Crystal  Method  Singlet TS entropy with respect to the isolated reactants (step 2 of 2, 298 K, 1 bar) [J/(mol K)]  ZPE contribution to ΔH‡ referenced to infinitely separated reactants (singlet channel, step 2 of 2) [kJ mol⁻¹]
the gas-phase oxidative addition NbCp(CO)3 + SiH2Cl2 → NbH(SiHCl2)Cp(CO)3  ωB97X-D3(BJ)  -190.3  1.0